First-principles data

| Compound | Space group | Case | Functional | Result |
|---|---|---|---|---|
| alpha-AgGaO2 | - | +3% uniaxial strain along [1-100], other dimensions held | GGA-PBEsol | average nearest-neighbor distance 2.025 Å; shortest center-to-vertex distance in the Ga coordination polyhedron 2.003 Å; maximum distance from Ga to its first-shell neighbors 2.040 Å |
| Zr4Hf4SiGe3 | I4mm | on the lattice of Zr4Ti4SiGe3 | r²SCAN | average nearest-neighbor distance 2.706 Å; average distance from the Hf site to its 8 nearest neighbors 2.742 Å |